Calculated properties

## HfSnO4 (Cmmm, #65), neutral tin-on-hafnium antisite defect (SnHf), 24-atom cell, from the pure elements
TPSS results
remark: doubtful: it includes the strain energy of another functional's geometry
E_form: 5.7 eV

## Ta2O5 (Cm, #8), neutral native tantalum interstitial (Ta_i), 42-atom cell, Ta-rich
r²SCAN results
E_form: 2.4 eV

## TaCo2 (R-3m, #166), neutral cobalt monovacancy (VCo) (site 2 of 2), under +1% of biaxial strain in the (111) plane, 24-atom cell, Co-rich
r²SCAN results
remark: doubtful
E_form: 2.3 eV

## rutile MgF2, neutral fluorine monovacancy (VF), under +1.5% of biaxial strain in the (001) plane, 24-atom cell, F-rich
PBE results
E_form: 6.8 eV

## ferroelectric LiTaO3 (R3c), neutral Ta vacancy, 40-atom cell, from the pure elements
SevenNet-0+D3(BJ) (machine-learned potential) results
E_form: 17.9 eV

## ordered Zr0.25Ti0.75Si (Pm, #6), neutral titanium monovacancy (VTi) (site 3 of 3), 32-atom cell, from the pure elements
PBEsol results
E_form: 3.7 eV

## ordered AlP0.75As0.25 (I-42m, #121), neutral oxygen at an interstitial site (O_i), under -0.5% of biaxial strain in the (001) plane, 40-atom cell, from the pure elements
LDA results
remark: doubtful: it includes the strain energy of another functional's geometry
E_form: -2.5 eV

## ordered W0.25Mo0.75S2 (Imm2, #44), neutral molybdenum monovacancy (VMo) (site 2 of 2), 24-atom cell, from the pure elements
PBE results
remark: doubtful: it includes the strain energy of another functional's geometry
E_form: 6.5 eV

## KLaTi2O6 (Amm2, #38), neutral titanium monovacancy (VTi), 30-atom cell, from the pure elements
SevenNet-0+D3(BJ) (machine-learned potential) results
E_form: 14.3 eV

## CuAl3 (P4/mmm), neutral Cu vacancy, 32-atom cell, Cu-rich
PBE results
E_form: 0.8 eV

## HfSeTe, neutral selenium monovacancy (VSe) in a sheet, 36-atom cell, from the pure elements
RPBE results
remark: doubtful: it includes the strain energy of another functional's geometry
E_form: 3.5 eV

## tetragonal BaTiO3 (P4mm, #99), neutral titanium-on-barium antisite defect (TiBa), 40-atom cell, from the pure elements
PW91 results
remark: doubtful: it includes the strain energy of another functional's geometry
E_form: 2.7 eV

## ZrTaC2 (R-3m, #166), neutral zirconium-on-tantalum antisite defect (ZrTa), 28-atom cell, from the pure elements
rSCAN results
remark: doubtful: it includes the strain energy of another functional's geometry
E_form: -0.5 eV

## LuScNi2Sb2 (R3m, #160), neutral lutetium monovacancy (VLu), 24-atom cell, from the pure elements
PBE results
remark: doubtful: it includes the strain energy of another functional's geometry
E_form: 3.5 eV

## 2H-Si0.5Ge0.5, neutral silicon-on-germanium antisite defect (SiGe), 36-atom cell, Si-rich
PBEsol results
E_form: 0.0 eV

## ordered Sb2Se0.5Te2.5, neutral tellurium monovacancy (VTe) (site 2 of 3) in a sheet, 20-atom cell, from the pure elements
PBE+SOC results
remark: doubtful: it includes the strain energy of another functional's geometry
E_form: 1.1 eV

## Si2CGe (R3m, #160), neutral germanium-on-carbon antisite defect (GeC) (site 1 of 2), 32-atom cell, from the pure elements
LDA results
E_form: 0.6 eV

## Ge11Si (P1, #1), neutral silicon-on-germanium antisite defect (SiGe) (site 11 of 11), 24-atom cell, Si-rich
PBE results
E_form: 0.1 eV

## W3MoSe4Te4 (P3m1, #156), neutral tungsten-on-tellurium antisite defect (WTe) (site 1 of 4), 36-atom cell, from the pure elements
rev-vdW-DF2 results
E_form: 4.2 eV

## ordered Si0.125Ge0.875 (P-42m, #111), neutral silicon monovacancy (VSi), under -1.5% of biaxial strain in the (001) plane, 32-atom cell, Ge-rich
PBE results
E_form: 2.3 eV

## NaBi3 (P63/mmc), neutral Bi vacancy, 24-atom cell, Bi-rich
PBEsol results
E_form: 0.4 eV

## YNbC2 (R-3m, #166), neutral yttrium monovacancy (VY), 28-atom cell, from the pure elements
PET-OMat-S (machine-learned potential) results
E_form: 6.2 eV

## CuAu-type In0.5Ga0.5P, neutral indium monovacancy (VIn), 32-atom cell, from the pure elements
PBE+D3 results
remark: doubtful: it includes the strain energy of another functional's geometry
E_form: 4.1 eV

## W2B (I4/mcm), neutral N interstitial, 24-atom cell, B-rich
PBE results
remark: doubtful: it includes the strain energy of another functional's geometry
E_form: 2.6 eV

## Mg2CdZnTe4 (P3m1, #156), neutral zinc-on-cadmium antisite defect (ZnCd), 32-atom cell, from the pure elements
PET-OMat-S (machine-learned potential) results
E_form: 0.0 eV

## rosiaite-type SrSb2O6, neutral lithium at an interstitial site (Li_i), 27-atom cell, from the pure elements
MACE-MPA-0 (machine-learned potential) results
E_form: -1.4 eV

## ZrSn2S6, neutral sulfur monovacancy (VS) (next to 2 Sn and 1 Zr) in a sheet, 27-atom cell, from the pure elements
PET-OMat-S (machine-learned potential) results
E_form: 1.4 eV

## HfReSi (P31m, #157), neutral hafnium monovacancy (VHf), 27-atom cell, from the pure elements
r²SCAN results
E_form: 5.5 eV

## Pb2SSe (R-3m), neutral S interstitial, 28-atom cell, from the pure elements
PET-OMat-S (machine-learned potential) results
E_form: 1.2 eV

## Ge3N4 (I-43d, #220), neutral germanium monovacancy (VGe), 28-atom cell, N-rich
PBE results
E_form: 7.7 eV

## SnGe4SeTe4 (Cm), neutral Se-on-Te antisite (site 2 of 4), 30-atom cell, from the pure elements
rVV10 results
E_form: -0.2 eV

## ordered W0.5Mo0.5Al5 (P312, #149), neutral aluminum monovacancy (VAl) (site 3 of 5), 36-atom cell, from the pure elements
LDA results
remark: doubtful: it includes the strain energy of another functional's geometry
E_form: 2.2 eV